First-principles data

Compound & Functional & Remark & E$_{ads}$ (vs. isolated atom, negative = bound) [eV] \\
\hline
single Sn adatom on bare CoSi2(111), ending in a Si-Co-Si trilayer & rev-vdW-DF2 & the same calculation in r2SCAN+rVV10 missed its lab check on metal adatoms & -4.367 \\